{"formula": "outward diffusion of N at the stepped Ru(10-15) surface", "case": "the most weakly bound atom of an adsorbed layer of 9.9 N atoms/nm² (10 per cell), with the others left on the surface, from its most stable site up to 2.15 Å deep to that on the surface", "xc": "RPBE on rescaled rev-vdW-DF2 geometries", "remark": "not checked against measurements; the saddle leads to a state with another adatom moved", "overall activation energy (no ZPE) [eV]": 1.42}
{"formula": "hydroxylated wurtzite ZnO(0001), with 5.6 bridging OH per nm²", "case": "reaction O-H* + In(acac)3 → O-In(acac)2* + Hacac (first ligand exchange), 1.08 nm² cell", "xc": "r2SCAN+rVV10", "remark": "this method missed its lab check on barriers; a higher saddle may lie on the way; the polar slab has an unscreened field", "energetic span of the reaction path, desorption included (largest rise from any state to a later one) [eV]": 2.11}